First-principles data

| formula | symmetry | case | theory | remark | result |
|---|---|---|---|---|---|
| LaLuY$_{2}$O$_{6}$ | #156 | (0001) plane strained biaxially by -2.25% | PW91 | doubtful: it includes the strain energy of another functional's geometry | energy difference ΔE with respect to the unstrained lattice 17.20 meV/atom |
| NiCu$_{2}$Al | #65 | (010) plane strained biaxially by -3% | PET-OMat-S (machine-learned potential) | - | energy difference ΔE with respect to the unstrained lattice 5.767 meV/atom; average in-plane stress (σ$_{xx}$ + σ$_{yy}$)/2 (tensile > 0) -2.958 GPa |
| Mg$_{2}$SnSiN$_{4}$ | #82 | (001) plane strained biaxially by +3% | DFT-PBEsol | - | energy difference ΔE with respect to the unstrained lattice 8.673 meV/atom; average in-plane stress (σ$_{xx}$ + σ$_{yy}$)/2 (tensile > 0) 3.723 GPa |
| Li$_{4}$CaN$_{2}$ | #141 | (001) plane strained biaxially by -1.2% | DFT-PBEsol | - | energy difference ΔE with respect to the unstrained lattice 2.045 meV/atom; average in-plane stress (σ$_{xx}$ + σ$_{yy}$)/2 (tensile > 0) -1.855 GPa |
| Ni$_{4}$SiGeO$_{8}$ | #216 | (001) plane strained biaxially by -4.5% | rigid-ion Morse (force field) | - | energy difference ΔE with respect to the unstrained lattice 45.65 meV/atom; average in-plane stress (σ$_{xx}$ + σ$_{yy}$)/2 (tensile > 0) -18.14 GPa |
| InGaAlSb$_{3}$ | #156 | [1$\bar{1}$00] axis strained uniaxially by +2.25% | DFT-HSE06 | doubtful: it includes the strain energy of another functional's geometry | energy difference ΔE with respect to the unstrained lattice 2.547 meV/atom |
| Rb$_{2}$NiTe$_{2}$ | #71 | [010] axis strained uniaxially by +1% | MACE-MPA-0 (machine-learned potential) | - | energy difference ΔE with respect to the unstrained lattice 0.271 meV/atom; applied uniaxial stress (σ > 0 for tension) 0.249 GPa |
| anti-K2NiF4-type Ca$_{4}$As$_{2}$O | - | under uniaxial strain of +2% in the [001] direction, other dimensions fixed | MACE-MPA-0 (machine-learned potential) | - | energy difference ΔE with respect to the unstrained lattice 2.742 meV/atom; applied uniaxial stress (σ > 0 for tension) 1.842 GPa |
| BaCa3O4 | C2/m | -1.5% biaxial strain in the (010) plane | PET-OMat-S (machine-learned potential) | - | energy difference ΔE with respect to the unstrained lattice 3.882 meV/atom; average in-plane stress (σ$_{xx}$ + σ$_{yy}$)/2 (tensile > 0) -2.641 GPa |
| La2YLuO6 | P3m1 | -3% biaxial strain in the (0001) plane | SevenNet-l3i5 (machine-learned potential) | - | energy difference ΔE with respect to the unstrained lattice 20.81 meV/atom; average in-plane stress (σ$_{xx}$ + σ$_{yy}$)/2 (tensile > 0) -7.726 GPa |
| MnCoPtNi | Imma | -3% biaxial strain in the (001) plane, other dimensions held | MACE-MPA-0 (machine-learned potential) | - | energy difference ΔE with respect to the unstrained lattice 40.51 meV/atom; average in-plane stress (σ$_{xx}$ + σ$_{yy}$)/2 (tensile > 0) -18.09 GPa |
| Al$_{4}$Se$_{3}$S | #156 | [11$\bar{2}$0] axis strained uniaxially by -1% | PET-OMAD-S+D3(BJ) (machine-learned potential) | - | energy difference ΔE with respect to the unstrained lattice 0.617 meV/atom; applied uniaxial stress (σ > 0 for tension) -0.880 GPa |
| InGaN2 | P3m1 | +1.5% biaxial strain in the (10-10) plane | DFT-PBEsol | - | energy difference ΔE with respect to the unstrained lattice 5.073 meV/atom; average in-plane stress (σ$_{xx}$ + σ$_{yy}$)/2 (tensile > 0) 4.241 GPa |
| Hf2GeSiO8 | I-4 | -1.5% biaxial strain in the (110) plane | MACE-MPA-0 (machine-learned potential) | - | energy difference ΔE with respect to the unstrained lattice 5.431 meV/atom; average in-plane stress (σ$_{xx}$ + σ$_{yy}$)/2 (tensile > 0) -5.730 GPa |
| HfSnSi$_{2}$O$_{8}$ | #119 | (110) plane strained biaxially by +2% | DFT-PBE | - | energy difference ΔE with respect to the unstrained lattice 8.040 meV/atom; average in-plane stress (σ$_{xx}$ + σ$_{yy}$)/2 (tensile > 0) 5.845 GPa |
| CoAgCu | #156 | +3% shear, axes [11$\bar{2}$0] and [0001] | PET-OMat-S (machine-learned potential) | - | energy difference ΔE with respect to the unstrained lattice 1.411 meV/atom; stress in shear 1.100 GPa |
| 2H-tungsten diselenide | #194 | (0001) plane strained biaxially by +1.2% | vdW-DF-C09 | - | energy difference ΔE with respect to the unstrained lattice 3.963 meV/atom; average in-plane stress (σ$_{xx}$ + σ$_{yy}$)/2 (tensile > 0) 2.615 GPa |
| SnSi2Ge3 | P3m1 | +0.5% uniaxial strain along [0001] | DFT-r2SCAN | - | energy difference ΔE with respect to the unstrained lattice 0.278 meV/atom; applied uniaxial stress (σ > 0 for tension) 0.752 GPa |
| Zn$_{2}$SSe | #115 | [001] axis strained uniaxially by +1.2% | Stillinger-Weber (force field) | - | energy difference ΔE with respect to the unstrained lattice 0.700 meV/atom; applied uniaxial stress (σ > 0 for tension) 0.877 GPa |
| lithium oxide | #225 | (111) plane strained biaxially by +0.8% | DFT-PBEsol | - | energy difference ΔE with respect to the unstrained lattice 0.320 meV/atom; average in-plane stress (σ$_{xx}$ + σ$_{yy}$)/2 (tensile > 0) 1.397 GPa |
| HfW2S3Se3 | - | sheet, +0.5% biaxial strain in its plane | SevenNet-0 (machine-learned potential) | - | energy difference ΔE with respect to the unstrained lattice 0.615 meV/atom; mean in-plane 2D stress (positive = tensile) 0.597 N/m |
| trigonal Hg₃SSeTe | P3m1 | +1.6% equibiaxial strain in (0001), other strain components zero | Stillinger-Weber (force field) | - | energy difference ΔE with respect to the unstrained lattice 5.154 meV/atom; average in-plane stress (σ$_{xx}$ + σ$_{yy}$)/2 (tensile > 0) 1.754 GPa |
| ZnSiN2 | R3m | -1.5% biaxial strain in the (10-10) plane | DFT-PBEsol | - | energy difference ΔE with respect to the unstrained lattice 5.840 meV/atom; average in-plane stress (σ$_{xx}$ + σ$_{yy}$)/2 (tensile > 0) -5.622 GPa |
| Ba$_{2}$SnTiO$_{6}$ | #123 | +4.5% shear, axes [100] and [001] | rigid-ion Morse (force field) | - | energy difference ΔE with respect to the unstrained lattice 9.478 meV/atom; stress in shear 5.031 GPa |
| Zn$_{5}$S$_{3}$Se$_{2}$ | #160 | (10$\bar{1}$0) plane strained biaxially by -1.5% | Stillinger-Weber (force field) | - | energy difference ΔE with respect to the unstrained lattice 3.932 meV/atom; average in-plane stress (σ$_{xx}$ + σ$_{yy}$)/2 (tensile > 0) -2.039 GPa |
| CsPbCl3 | R3m | +1% biaxial strain in the (0001) plane | SevenNet-l3i5 (machine-learned potential) | doubtful | energy difference ΔE with respect to the unstrained lattice 0.581 meV/atom; average in-plane stress (σ$_{xx}$ + σ$_{yy}$)/2 (tensile > 0) 0.247 GPa |
| tetragonal barium titanate | - | -3.6% biaxial (001) strain at constant perpendicular cell length | DFT-PBE | - | energy difference ΔE with respect to the unstrained lattice 46.17 meV/atom; average in-plane stress (σ$_{xx}$ + σ$_{yy}$)/2 (tensile > 0) -16.40 GPa |
| Mo$_{4}$S$_{3}$Se$_{4}$Te | #8 | [010] axis strained uniaxially by -1.6% | PET-MAD-S 1.6+D3(BJ) (machine-learned potential) | - | energy difference ΔE with respect to the unstrained lattice 2.642 meV/atom; applied uniaxial stress (σ > 0 for tension) -2.688 GPa |
| zinc-blende gallium bismuthide | - | [001] axis strained uniaxially by -1.6% | PET-OMat-S (machine-learned potential) | - | energy difference ΔE with respect to the unstrained lattice 0.716 meV/atom; applied uniaxial stress (σ > 0 for tension) -0.479 GPa |
| Ru$_{5}$GeSi$_{2}$ | #10 | (100) plane strained biaxially by -3% | DFT-PBE | - | energy difference ΔE with respect to the unstrained lattice 26.83 meV/atom; average in-plane stress (σ$_{xx}$ + σ$_{yy}$)/2 (tensile > 0) -9.891 GPa |
| MnCoAl$_{2}$ | #123 | (110) plane strained biaxially by -1.2% | MACE-MPA-0 (machine-learned potential) | - | energy difference ΔE with respect to the unstrained lattice 2.198 meV/atom; average in-plane stress (σ$_{xx}$ + σ$_{yy}$)/2 (tensile > 0) -2.408 GPa |
| Sb$_{2}$Se$_{2}$Te | #166 | +3% biaxial (0001) strain at constant perpendicular cell length | DFT (LDA) | - | energy difference ΔE with respect to the unstrained lattice 16.91 meV/atom; average in-plane stress (σ$_{xx}$ + σ$_{yy}$)/2 (tensile > 0) 3.217 GPa |